Crystal	Symmetry	System	Functional	Remark	Result
tetragonal MgSr2BaSb2O	I4mm	-	HSE06 hybrid DFT	-	calculated minimum vertical band gap 1.401 eV
tetragonal manganese boride Mn2B	I4/mcm	uniaxial strain ε = -3% along [100]	r2SCAN meta-GGA	-	DOS near E_F (about ±0.2 eV) 0.812 states/eV per atom; strain-induced change in total energy 11.45 meV/atom; stress along the uniaxial loading direction (positive for tension) -14.41 GPa
trigonal Cu-Ga-Sn compound Cu2Ga2Sn	P-3m1	-	r2SCAN meta-GGA	-	K_0 80 GPa
tetragonal Re-Pd-Pb compound RePd5Pb	P4/mmm	-	r2SCAN meta-GGA	doubtful: the cells may be in different spin or electronic states, so their differences needn't come from the stated change	cell length a 3.880 Å